Simulation summary

TiNb2MoSi8 (C222), Vac_Si⁰ (next to 1 Mo, 2 Nb, 9 Si and 2 Ti), 24-atom cell | AM05 | density of electronic states g(E) within roughly 0.4 eV on either side of the Fermi level 0.385 states/eV per atom
Fe2CoNi (Cmcm), (001) surface, 6.2 Å film | DFT-PBE | calculated energy band gap 0.00 eV